Within DFT-r2SCAN, NbCoB2 (Pnma) is found to have a density ρ of 7.51 g/cc, an energy relative to competing phases of 18 meV/atom, a crystal binding energy relative to isolated atoms of 6.49 eV atom⁻¹ and a Fermi-level density of states of 0.37 per eV per atom.
HfPtAl (P-62m) was studied in DFT-r2SCAN, where its density ρ equals 12.80 g/cc, its energy relative to competing phases equals 7 meV/atom, its crystal binding energy relative to isolated atoms equals 6.35 eV atom⁻¹ and its Fermi-level density of states equals 0.65 per eV per atom.
Within DFT-r2SCAN, RbK2(CO3)F (C2) is found to have a density ρ of 2.98 g/cc, an energy relative to competing phases of 8 meV/atom and a crystal binding energy relative to isolated atoms of 4.58 eV atom⁻¹.
Within DFT-r2SCAN, Mn2CoGe (Imm2) is found to have a density ρ of 7.63 g/cc, an energy relative to competing phases of 92 meV/atom, a crystal binding energy relative to isolated atoms of 3.89 eV atom⁻¹ and a Fermi-level density of states of 0.56 per eV per atom.
chromium oxide trifluoride (CrOF3) (P41) was studied in r²SCAN+U, where its density ρ equals 3.53 g/cc and its energy relative to competing phases equals 165 meV/atom.
Within DFT-r2SCAN, YCoGa3Ge (I4mm) is found to have a density ρ of 6.90 g/cc, an energy relative to competing phases of 15 meV/atom, a crystal binding energy relative to isolated atoms of 4.02 eV atom⁻¹ and a Fermi-level density of states of 0.25 per eV per atom.
VWO4 (Pbcn) was studied in r²SCAN+U+rVV10, where its density ρ equals 7.84 g/cc, its energy relative to competing phases equals 47 meV/atom and its Fermi-level density of states equals 0.06 per eV per atom.
MnAu7 (I4/mmm) was studied in DFT-r2SCAN, where its density ρ equals 17.24 g/cc, its energy relative to competing phases equals 7 meV/atom, its crystal binding energy relative to isolated atoms equals 3.52 eV atom⁻¹ and its Fermi-level density of states equals 0.28 per eV per atom.
Mn3N (P6322) was studied in DFT-r2SCAN, where its density ρ equals 6.29 g/cc, its energy relative to competing phases equals 45 meV/atom, its crystal binding energy relative to isolated atoms equals 3.95 eV atom⁻¹ and its Fermi-level density of states equals 0.46 per eV per atom.
Y2OsGa3 (P63/mmc) was studied in DFT-r2SCAN, where its density ρ equals 8.63 g/cc, its energy relative to competing phases equals 10 meV/atom, its crystal binding energy relative to isolated atoms equals 4.80 eV atom⁻¹ and its Fermi-level density of states equals 0.41 per eV per atom.
CuAl2AsSe2 (I-4m2) was studied in DFT-r2SCAN, where its density ρ equals 4.40 g/cc, its energy relative to competing phases equals 13 meV/atom and its crystal binding energy relative to isolated atoms equals 3.87 eV atom⁻¹.
HfMn (Fd-3m) was studied in DFT-r2SCAN, where its density ρ equals 11.06 g/cc, its energy relative to competing phases equals 12 meV/atom, its crystal binding energy relative to isolated atoms equals 4.96 eV atom⁻¹ and its Fermi-level density of states equals 0.71 per eV per atom.